At the PET-OMat-S (machine-learned potential) level, Sc2MoGa5 in No. 107 shows a bulk modulus K of 97 GPa. According to PET-OMAD-S (machine-learned potential), VPd2Ag in No. 123 has a bulk modulus K of 169 GPa. According to DFT-PBEsol, ZrPtGa in No. 194 has a bulk modulus K of 166 GPa. At the SevenNet-0 (machine-learned potential) level, VMn3 in Pm-3m shows a bulk modulus K of 261 GPa.